1T-VS2 (P-3m1), Sb substituting for S, 1 in 18 | HSE06+D3(BJ) (remark: doubtful) | total magnetic moment per cell: 4.505 μ_B | largest atomic spin magnetic moment: 1.585 μ_B
Y2ScIn3Se6 (C2/m), Gd substituting for Y, 1 in 6 | DFT-PBEsol | total magnetic moment per cell: 7 μ_B | largest atomic spin magnetic moment: 6.863 μ_B
CuPtF6 (P-1), Cr substituting for Pt, 1 in 6 | DFT-r2SCAN | total magnetic moment per cell: 8 μ_B | largest atomic spin magnetic moment: 1.734 μ_B
SiC (P3m1), Li substituting for Si (site 5 of 5), 1 in 35 | r²SCAN+rVV10 | total magnetic moment per cell: 3 μ_B | largest atomic spin magnetic moment: 0.381 μ_B